Simulation summary

Al1 Bi2 O6 Sc1 (#146) was studied in DFT-HSE06 (remark: doubtful: it includes the strain energy of another functional's geometry), where its ΔH_mix relative to BiAlO₃ (R3c) and BiScO₃ (R3c) equals 12.71 meV per atom.